DFT results

compound; symmetry; system; theory; remark; result
monoclinic Bi₂Se₃ (bismuth selenide); C2/m; (4 0 -1) face, outermost layer Se, subsurface Bi, Se, Bi and Se; r²SCAN+rVV10; -; tensile surface stress averaged over directions 0.2 N/m
(1 0 0)-oriented orthorhombic lanthanum borate surface; -; outermost layer BO₃, subsurface 2 La, from the bulk band edges; HSE06; -; electron affinity 0.36 eV
trigonal Cr1 La1 O6 Te1; P-31c; -; r²SCAN+U; -; energy of formation -2.40 eV per atom
Mn0.5Ti0.5B; Pnma; random alloy; r2SCAN; -; volume 9.5 Å³ per atom
Mg2BrCl3; R-3m; interstitial Br; r²SCAN+rVV10 with HSE06 band edges; -; "transition level above valence band (+1/0) 2.46 eV; transition level below conduction band (+1/0) 4.06 eV; transition level above valence band (0/-1) 2.96 eV; transition level below conduction band (0/-1) 3.56 eV"
tetragonal Cs3 H5 Zn1; I4/mcm; Gd substituting for Zn (Gd(Zn)), in equilibrium with the phases into which the crystal would decompose; r²SCAN with HSE06 band edges; -; "formation energy with Fermi level at valence band top (charge +1) 0.44 eV; formation energy with Fermi level at valence band top (charge 0) 2.45 eV; formation energy with Fermi level at valence band top (charge -1) 5.66 eV; formation energy with Fermi level at valence band top (charge -2) 9.65 eV"
orthorhombic As3 Ge3 Rb1; Pnma; C substituting for As (C(As)), site 4c at 0.04 0.25 0.87, in the growth that favours it most; r²SCAN+rVV10 with HSE06 band edges; -; "formation energy with Fermi level at valence band top (charge 0) 2.96 eV; formation energy with Fermi level at valence band top (charge -1) 3.02 eV"
(10-12)-oriented trigonal Mn1 O9 Sn2 Sr3 surface; P-3m1; outermost layer half a layer of O, subsurface Sr₃MnSn₂O₃, from the bulk band edges; r²SCAN+U; -; electron affinity 5.20 eV
Ba2ZnGe2OS6; P-421m; (110) surface, ending in half a plane of Zn over 2 S; r2SCAN; -; surface energy 0.52 J/m²
hexagonal Cl4 Er1 H2 Pr1; P-6m2; -; r²SCAN+rVV10; -; volume 20.4 Å³ per atom
monoclinic Rb2 S4 Sr1 Th1; P2/m; Sr antisite on the Rb site (Sr(Rb)), site 1e at 0.5 0.5 0; r²SCAN+rVV10 with HSE06 band edges; further charges may be stable; "transition level above valence band (+1/0) 2.94 eV; transition level below conduction band (+1/0) 0.27 eV"
AlTi3N4; Pm-3m; dilute O solute on N's site; r2SCAN; -; "heat of solution at saturation 0.69 eV; change of volume 1.0 Å³ per solute atom"
orthorhombic Ni3 S8 Ta2; Pbam; N substituting for S (N(S)), site 4g at 0.01 0.85 0; r²SCAN with HSE06 band edges; -; "transition level above valence band (+1/-1) 0.40 eV; transition level below conduction band (+1/-1) 0.68 eV"
rock-salt magnesium oxide; -; O-vacancy-assisted migration of O-site C, q=-2; r2SCAN; -; "migration barrier (in all three dimensions) 4.68 eV; top of the highest hop in which the guest moves 4.68 eV"
LiN3; C2/m; self-trapped electron; r2SCAN; -; "trapping energy 1.41 eV; level below conduction band 3.86 eV; distortion energy 2.45 eV; hopping barrier 0.69 eV"
diamond cubic silicon; -; substitutional Zn impurity paired with a substitutional As impurity (Zn(Si)–As(Si)); r2SCAN; -; transition level above valence band (0/-1) 0.17 eV